First-principles data

r2SCAN gives Ag1 O3 Sb1 [Pn-3] a net magnetic moment of 0.0 μB per atom.
HSE06 predicts that LaCu2O4 [C2/c] has a theoretical band gap of 2.1 eV.
r2SCAN+rVV10 gives ZrWMoO7 [Cm] a volume of 14 Å³ per atom.
r2SCAN+rVV10 gives Co2 Ge2 Mo1 Ti1 [P-4m2] a strength of the strongest infrared line of 2213 km/mol per formula unit, a strength per volume of all the infrared lines of 66.24 km/mol per Å³, a share of the strongest infrared line in the strength of all of 39 % and a highest vibration at Γ, without the longitudinal shift of 318 cm⁻¹.
r2SCAN+U gives Cu1 Li1 Mn3 O8 Zn1 [P2_13] a density of 5.14 g/cm³ and an energy above competing phases of -1 meV/atom.
r2SCAN predicts that Mn3FeB16 [P2/m] has a bulk modulus of 280 GPa.
r2SCAN+rVV10 predicts that O1 S1 Zn2 [P4_12_12] has a theoretical least direct gap of 2.00 eV.
r2SCAN predicts that the (10-1) surface of AlO(NO3) [P21] (remark: may be polar) has a surface energy of 0.4 J/m².
r2SCAN predicts that SrO2 [I4/mmm] has a shear modulus of 49 GPa and a Young's modulus of 124 GPa.
r2SCAN+rVV10 gives K2 Se3 Te1 [P2_1/c] a bulk modulus of 16 GPa.
r2SCAN gives Ga1 Ge3 N5 [P6_3/m] a formation energy of -0.2 eV per atom.
r2SCAN predicts that Ga3 Nb1 V4 [Im-3m] has a bulk modulus of 132 GPa.